DFT results

crystal  case  method  remark  result
amorphous indium-zinc oxide (1:5 In:Zn)  O atom (of a hydroxyl; neighbours Zn at 1.94 Å (which has 4 O), Zn at 1.97 Å (4 O), Zn at 2.40 Å (4 O); H at 1.014 Å; 1.01 Å from the defect) at interstitial H (charge +1; as a hydroxyl; nearest metals Zn at 2.3 Å, Zn at 2.4 Å, Zn at 2.5 Å, Zn at 2.6 Å and Zn at 3.1 Å)  HSE06 ΔSCF on r²SCAN geometries  a learned potential made the glass; without the cell's charged background, about 0.2 eV higher per unit of positive charge  oxygen 1s core-level binding energy minus its mean value in the film without defects 1.23 eV
SiO2 on (110) silicon  O atom (bonded to 2 Si at 1.61 to 1.62 Å with an angle of 165°; 2.4 Å from the defect's centre; 3.0 Å into the amorphous SiO2 from the interface) at an O vacancy (charge 0; 0.9 Å into the amorphous SiO2 from the interface) in a stack  r²SCAN ΔSCF on HSE06 geometries  atoms' shifts narrowly missed their lab check; one small model of the interface  change in the same atom's O 1s binding energy on introducing the defect -0.27 eV
hydroxylated monoclinic HfO2(-111), with 2.3 terminal OH, 2.3 bridging OH and 2.3 H2O per nm²  O atom (bonded to H and C, and to Hf of the surface) of intact adsorbed EtOH, coverage 0.76 per nm²  r²SCAN ΔSCF on r²SCAN+rVV10 geometries  not checked against measurements  ΔBE of O 1s vs. O bonded to H and C in gas-phase C2H5OH -0.37 eV; initial-state part of the O 1s shift (relative to O bonded to H and C in gaseous EtOH) 1.57 eV; final-state (screening) part of the O 1s shift (relative to O bonded to H and C in gaseous EtOH) -1.94 eV
amorphous SiO2 terminated with 2.1 OSiMe3 and 2.1 OH per nm²  O atom (in CO; bonded to C) of reacted CO (turned into C2H3O (with CH3 from the slab, on Si)), coverage 0.69 per nm²  PBEsol ΔSCF on r²SCAN+rVV10 geometries  not checked against measurements; one small patch, and a learned potential made the glass; the surface is metastable, as it has a lower form; other products may be lower  ΔBE(O 1s) vs. O bonded to C in CO(g) -6.14 eV